Simulation summary

Task: estimate the LAK + defect scattering theory result for ruthenium-site tungsten in RuSi (space group Pm-3m, cubic) (remark: not checked against measurements; may not be converged with the cell's size).
Answer: Δρ0/c in the dilute limit 5.01 μΩ cm per at.%